DFT results

## hafnium oxide HfO₂ (No. 29), Ir atom occupying a Hf lattice site (Ir_Hf), dopant-favourable growth limit, (Δμ_Ir, Δμ_Hf) = (-0.66, -9.15) eV with respect to the elements
r2SCAN with HSE06 band edges results
remark: an unsure finite-size correction; not checked against measurements
E_form at the VBM (q = -5): 22.11 eV